Simulation summary

compound & symmetry & case & method & net magnetization [μB per atom] \\
\hline
MgNiTi2O6 & R3 & under 7.5 GPa pressure & PBEsol & 0.20 \\